DFT results

Within MACE-MPA-0 (machine-learned potential), GeIrPtSi (Pmn2_1, no. 31) is found to have a bulk elastic modulus of 192 GPa. AsGa5In3P6Sb (Cm, no. 8) was studied in MACE-MPA-0 (machine-learned potential), where its bulk elastic modulus equals 67 GPa. Cd4HgS5 (R3m, no. 160) was studied in GGA-PBE, where its bulk elastic modulus equals 53 GPa. Within PET-OMAD-S (machine-learned potential), N8Si3Zr3 (R3, no. 146) is found to have a bulk elastic modulus of 160 GPa.